First-principles data

ordered PdPtCd4Mg1.5Zn0.5 [No. 42] | DFT (PBE) | average distance from Mg to its 12 nearest neighbors 2.974 Å